Calculated properties

AgInF4 (space group Cmmm) by r2SCAN + spin-orbit coupling => SOC-induced valence-band spin splitting 0.00 meV, linear-in-k valence-band spin-splitting parameter 0.00 eV Å, spin splitting of the conduction band 0.00 meV, CB spin-splitting coefficient α 0.00 eV Å
Hf₃Ni₄As₄ (space group I4̄2m) by r2SCAN + spin-orbit coupling => SOC-induced valence-band spin splitting 0.00 meV, linear-in-k valence-band spin-splitting parameter 0.09 eV Å, spin splitting of the conduction band 0.00 meV, CB spin-splitting coefficient α 0.09 eV Å
BiSiSe3 (space group R-3) by r2SCAN + spin-orbit coupling => SOC-induced valence-band spin splitting 0.00 meV, linear-in-k valence-band spin-splitting parameter 0.00 eV Å, spin splitting of the conduction band 0.00 meV, CB spin-splitting coefficient α 0.00 eV Å
LuBiO₃ (space group R3c) by r2SCAN + spin-orbit coupling => SOC-induced valence-band spin splitting 30 meV, spin splitting of the conduction band 280 meV, CB spin-splitting coefficient α 1.1 eV Å
C₆H₁₄F₂MoN₂O₄ (space group C2/c) by r2SCAN + spin-orbit coupling => SOC-induced valence-band spin splitting 0.00 meV, linear-in-k valence-band spin-splitting parameter 0.00 eV Å, spin splitting of the conduction band 0.00 meV, CB spin-splitting coefficient α 0.00 eV Å
AgScMo₂O₈ (space group P3̄m1) by r2SCAN + spin-orbit coupling => SOC-induced valence-band spin splitting 0.00 meV, linear-in-k valence-band spin-splitting parameter 0.00 eV Å, spin splitting of the conduction band 0.00 meV, CB spin-splitting coefficient α 0.00 eV Å
CsNa₂NbO₄ (space group I4̄2m) by r2SCAN + spin-orbit coupling => SOC-induced valence-band spin splitting 0.00 meV, spin splitting of the conduction band 0.00 meV
La₄Zr₃O₁₂ (space group P1) by r2SCAN + spin-orbit coupling => SOC-induced valence-band spin splitting 23 meV, spin splitting of the conduction band 0.00 meV
Ga₂Te₅ (digallium pentatelluride) (space group I4/m) by r2SCAN + spin-orbit coupling => SOC-induced valence-band spin splitting 0.00 meV, linear-in-k valence-band spin-splitting parameter 0.00 eV Å, spin splitting of the conduction band 0.00 meV, CB spin-splitting coefficient α 0.00 eV Å
K2Ba3Cu2Sb2S10 (space group C2/m) by r2SCAN + spin-orbit coupling => SOC-induced valence-band spin splitting 0.00 meV, linear-in-k valence-band spin-splitting parameter 0.00 eV Å, spin splitting of the conduction band 0.00 meV, CB spin-splitting coefficient α 0.00 eV Å
SnB₂S₄ (space group Cccm) by r2SCAN + spin-orbit coupling => SOC-induced valence-band spin splitting 0.00 meV, linear-in-k valence-band spin-splitting parameter 0.00 eV Å, spin splitting of the conduction band 0.00 meV, CB spin-splitting coefficient α 0.00 eV Å
Cs₃GaO₃ (space group C2/m) by r2SCAN + spin-orbit coupling => SOC-induced valence-band spin splitting 0.00 meV, linear-in-k valence-band spin-splitting parameter 0.00 eV Å, spin splitting of the conduction band 0.00 meV, CB spin-splitting coefficient α 0.00 eV Å
K₂SnF₆ (potassium hexafluorostannate) (space group P4₂/mnm) by r2SCAN + spin-orbit coupling => SOC-induced valence-band spin splitting 0.00 meV, linear-in-k valence-band spin-splitting parameter 0.00 eV Å, spin splitting of the conduction band 0.00 meV, CB spin-splitting coefficient α 0.00 eV Å
ordered SiSe₁.₅S₀.₅ (space group Cm) by r2SCAN + spin-orbit coupling => SOC-induced valence-band spin splitting 16 meV, spin splitting of the conduction band 0.00 meV
C₁₀H₁₆N₄Se₃ (space group P2₁) by r2SCAN + spin-orbit coupling => SOC-induced valence-band spin splitting 11 meV, linear-in-k valence-band spin-splitting parameter 0.14 eV Å, spin splitting of the conduction band 0.00 meV
C₁₁H₈Cl₂N₂OZn (space group C2/c) by r2SCAN + spin-orbit coupling => SOC-induced valence-band spin splitting 0.00 meV, linear-in-k valence-band spin-splitting parameter 0.00 eV Å, spin splitting of the conduction band 0.00 meV, CB spin-splitting coefficient α 0.00 eV Å
CaYAlO₄ (CALYO) (space group I4mm) by r2SCAN + spin-orbit coupling => SOC-induced valence-band spin splitting 0.00 meV, spin splitting of the conduction band 0.00 meV
CsPdHBr6 (space group P-1) by r2SCAN + spin-orbit coupling => SOC-induced valence-band spin splitting 0.00 meV, linear-in-k valence-band spin-splitting parameter 0.00 eV Å, spin splitting of the conduction band 0.00 meV, CB spin-splitting coefficient α 0.00 eV Å
C₁₆H₁₆N₂O₂ (space group P1̄) by r2SCAN + spin-orbit coupling => SOC-induced valence-band spin splitting 0.00 meV, linear-in-k valence-band spin-splitting parameter 0.00 eV Å, spin splitting of the conduction band 0.00 meV, CB spin-splitting coefficient α 0.00 eV Å
C11H9BrN2O2 (space group P-1) by r2SCAN + spin-orbit coupling => SOC-induced valence-band spin splitting 0.00 meV, linear-in-k valence-band spin-splitting parameter 0.00 eV Å, spin splitting of the conduction band 0.00 meV, CB spin-splitting coefficient α 0.00 eV Å
Hg2Cd3SeS4 (space group I-4m2) by r2SCAN + spin-orbit coupling => SOC-induced valence-band spin splitting 7 meV, linear-in-k valence-band spin-splitting parameter 0.44 eV Å, spin splitting of the conduction band 0.00 meV, CB spin-splitting coefficient α 0.15 eV Å
K₂Ru(SO₄)₂·6H₂O (space group P2₁/c) by r2SCAN + spin-orbit coupling => SOC-induced valence-band spin splitting 0.00 meV, linear-in-k valence-band spin-splitting parameter 0.00 eV Å, spin splitting of the conduction band 0.00 meV, CB spin-splitting coefficient α 0.00 eV Å
C₁₀H₁₇N₃O₄ (space group P2₁) by r2SCAN + spin-orbit coupling => SOC-induced valence-band spin splitting 2 meV, spin splitting of the conduction band 0.00 meV
Rb2Ti3O7 (space group P21/m) by r2SCAN + spin-orbit coupling => SOC-induced valence-band spin splitting 0.00 meV, linear-in-k valence-band spin-splitting parameter 0.00 eV Å, spin splitting of the conduction band 0.00 meV, CB spin-splitting coefficient α 0.00 eV Å
CaPb₃Br₈ (space group R3̄m) by r2SCAN + spin-orbit coupling => SOC-induced valence-band spin splitting 0.00 meV, linear-in-k valence-band spin-splitting parameter 0.00 eV Å, spin splitting of the conduction band 0.00 meV, CB spin-splitting coefficient α 0.00 eV Å
huntite-type lanthanum scandium borate by r2SCAN + spin-orbit coupling => SOC-induced valence-band spin splitting 0.00 meV, spin splitting of the conduction band 10 meV
Cs₃O(NO₂) (space group I4cm) by r2SCAN + spin-orbit coupling => SOC-induced valence-band spin splitting 14 meV, spin splitting of the conduction band 0.00 meV
SrPb(CN₂)Cl₂ (space group Cm) by r2SCAN + spin-orbit coupling => SOC-induced valence-band spin splitting 2 meV, linear-in-k valence-band spin-splitting parameter 0.15 eV Å, spin splitting of the conduction band 180 meV, CB spin-splitting coefficient α 0.67 eV Å
KLaP₂Se₆ (space group P2₁/c) by r2SCAN + spin-orbit coupling => SOC-induced valence-band spin splitting 0.00 meV, linear-in-k valence-band spin-splitting parameter 0.00 eV Å, spin splitting of the conduction band 0.00 meV, CB spin-splitting coefficient α 0.00 eV Å
BaCaMgSe₃ (space group Cmcm) by r2SCAN + spin-orbit coupling => SOC-induced valence-band spin splitting 0.00 meV, linear-in-k valence-band spin-splitting parameter 0.00 eV Å, spin splitting of the conduction band 0.00 meV, CB spin-splitting coefficient α 0.00 eV Å
Sr₂Ta₂O₇ (strontium pyrotantalate) (space group Cmcm) by r2SCAN + spin-orbit coupling => SOC-induced valence-band spin splitting 0.00 meV, linear-in-k valence-band spin-splitting parameter 0.00 eV Å, spin splitting of the conduction band 0.00 meV, CB spin-splitting coefficient α 0.00 eV Å
K3CaHg2F9 (space group P-3m1) by r2SCAN + spin-orbit coupling => SOC-induced valence-band spin splitting 0.00 meV, linear-in-k valence-band spin-splitting parameter 0.00 eV Å, spin splitting of the conduction band 0.00 meV, CB spin-splitting coefficient α 0.00 eV Å